Simulation summary

When Ca on Hf's site next to Ti on Hf's site in monoclinic HfO2 [P21/c] (charge -2, atom: Ca with 7 O at 2.20 to 2.42 Å, part of the defect) is calculated with DFT (r2SCAN), the net Bader charge on Ca in the ground state is 1.57 e. We ran DFT (r2SCAN) on Ca on La's site next to a vacancy of O in rhombohedral LaAlO3 [R-3c] (charge +1, atom: Ca with 11 O at 2.44 to 2.87 Å and 2 Al at 3.12 to 3.13 Å, part of the defect) and found that its net Bader charge on Ca in the ground state is 1.61 e. We ran DFT (r2SCAN) on an added calcium atom in borosilicate glass with B:Si = 4:15 (charge +1, mean over cells' lowest sites) (remark: the glass is a bond-switching model; charge or spin leaves the guest in some cells) and found that its Bader charge on the Ca atom is 1.63 e and its net magnetic moment (spin) is 1 μ_B.